Computed values

| Formula | Symmetry | Functional | Calculated bandgap energy [eV] |
|---|---|---|---|
| ReSTe | F-43m, no. 216 | HSE06@PBE | 0.57 |